According to MS-B86bl, a neutral Ti-on-Al antisite (site 1 of 3) in Sc4TiAl3 in P4/mmm (32-atom cell) has an electronic density of states near the Fermi level (within about 0.4 eV) of 0.710 states/eV per atom, an electron spin polarization in an energy window around EF of 3.15 %, a total spin moment per cell of 13.95 μ_B and a largest on-site spin moment of 1.649 μ_B. At the r2SCAN+SOC level, a neutral Ti antisite on the Te site (Ti_Te) (next to 3 Hf) in a sheet of Hf₂TiTe₆ (supercell of 27 atoms) shows an electronic density of states near the Fermi level (within about 0.4 eV) of 0.589 states/eV per atom. At the WC level, substitutional Sn on the Ga site (Sn_Ga) in tetragonal CaPtPdGa₂ in #119 (1/10 substitution) shows an electronic density of states near the Fermi level (within about 0.4 eV) of 0.499 states/eV per atom. According to r2SCAN, a neutral vacancy on the Ta sublattice (V_Ta) (next to 5 Ta and 3 W) in monoclinic Ta₃W₂Mo in #6 (supercell of 36 atoms) has an electronic density of states near the Fermi level (within about 0.4 eV) of 0.733 states/eV per atom. At the rVV10 level, triclinic TaReS₄ in #2 shows an electronic density of states near the Fermi level (within about 0.4 eV) of 0.354 states/eV per atom. According to r2SCAN, a neutral Co antisite on the In site (Co_In) in orthorhombic Y₃Co₃In in #63 (supercell of 42 atoms) has an electronic density of states near the Fermi level (within about 0.4 eV) of 0.810 states/eV per atom, an electron spin polarization in an energy window around EF of -25.44 %, a total spin moment per cell of 16.57 μ_B and a largest on-site spin moment of 1.828 μ_B. At the LDA level, monoclinic Ca₃Al₂Si₂ in #12 shows an electronic density of states near the Fermi level (within about 0.4 eV) of 0.339 states/eV per atom. According to PBEsol, a neutral vacancy on the La sublattice (V_La) (next to 1 Ir, 2 Pd and 3 Te) in monoclinic La₄IrPdTe₂ in #10 (supercell of 32 atoms) has an electronic density of states near the Fermi level (within about 0.4 eV) of 0.603 states/eV per atom.